r²SCAN predicts that NaLa6OsI12 [R-3, #148] has a κ-weighted median phonon MFP (r2SCAN, BTE, 300 K) of 30.4 nm and a Γ_4ph/Γ_total of heat-carrying phonons at 300 K (r2SCAN, BTE) of 15.0 %.
r²SCAN predicts that Pd2Cu5Ga [Pbam, #55] has a 300 K resistivity of 8-nm-wide square nanowires from r2SCAN, corrected for spin-orbit interaction where applicable of 23.7 μΩ cm, a τ_Drude(300 K) of 26.8 fs, a phonon-limited resistivity at 77 K from the Ziman formula (r2SCAN, including any spin-orbit correction) of 1.17 μΩ cm, a r2SCAN plasma frequency of 5.20 eV, a phonon-limited TCR at 300 K (r2SCAN, including any SOC correction) of 0.355 % per K and a resistivity along the most resistive direction divided by that along the least resistive (r²SCAN, any spin-orbit correction included) of 1.29.